We ran a model fitted to full electron-phonon transport (PBEsol, on bands fitted to HSE06's) on orthorhombic barium silicide and found that its peak directionally averaged thermoelectric power factor for electrons, predicted by a model fit to full matrix elements is 6.4 μW/(cm K²).